formula; space group; method; remark; electron effective mass m* [m_0]
Cs4Mg2Cd2As3P; Fmm2; DFT-PBEsol; -; 0.18
Mg3HfZrTiN6; C2; DFT (LDA); doubtful; 0.38
BeCd2ZnTe4; R3m; DFT-PBEsol; -; 0.10
LiTiRuAs; F-43m; optPBE-vdW; -; 0.41
SrNa6F8; R-3; DFT-PBEsol; -; 0.56
ScYSe3; P21/m; optB88-vdW; doubtful; 0.85
ScGaO3; R32; DFT-HSE06; -; 0.44
Rb2NaInCl4; P2/m; vdW-DF2; -; 0.71
SrAuH3; R3m; HSE12s; -; 0.34
Rb2TiCl2Br4; C2/m; DFT-r2SCAN; doubtful; 2.70
CdAlSbSe; R3m; DFT-r2SCAN; -; 0.12
Na4H2O2BrCl; Pm; r2SCAN+D4; -; 0.40
NaLi2LaBi2; P-3m1; DFT-r2SCAN; -; 0.43
Mg3BeSe2Te2; R3m; LDA+U; -; 0.19
VN2F4; P-1; HSE06+D3(BJ); doubtful; 9.20
NaTlIn2Cl4; P2/m; DFT-PBEsol; doubtful; 0.37